DFT results

[LC-ωPBE-D3(BJ)/SMD//B3LYP-D4 with no outer waters] aqueous conversion of [TaO(C3H7NO2)(OH)3(H2O)] (distorted octahedral, singlet, ligand bound by 1 carboxyl O, protonated at amine N) to [TaO(C3H6NO2)(OH)2] (square pyramidal, singlet, ligand bound by 1 amine N and 1 carboxyl O), balanced by liquid water; ligand, in any protonation state: L-alaninate (remark: not checked against measurements): change in standard Gibbs free energy at 25 °C = -4.7 kJ mol⁻¹
[r2SCAN on r2SCAN+rVV10 geometries] a-HfSiO4, reaction Hf-O + H2 → Hf-H + H-O of one molecule with one Hf-O bond, at one 2.07 Å bond picked as typical, with the attacked Hf bonded to 6 O, and the leaving O to 1 Si and 2 Hf at angles of 100° and 141° to the bond (remark: the same calculation in r2SCAN+rVV10 missed its lab check on reaction energies; a learned potential made the glass; other bonds change too; the search is unsure in glasses with a metal; the attacked bond doesn't fully break): energy of the product minus that of the free molecule plus the empty glass = 1.52 eV
[PBE0-D3(BJ)//ωB97X-D3(BJ)] reactant complex of the gas-phase abstraction WH2Cp2 + OH → WHCp2 + H2O, doublet (remark: not checked against measurements; strong spin-orbit coupling is left out): enthalpy at 298 K with respect to the infinitely separated reactants = -125.0 kJ mol⁻¹
[r2SCAN-D4//ωB97X-D3(BJ)] reactant complex of the gas-phase abstraction WH2Cp2 + NH2 → WHCp2 + NH3, doublet (remark: not checked against measurements; strong spin-orbit coupling is left out): enthalpy at 298 K with respect to the infinitely separated reactants = -13.7 kJ mol⁻¹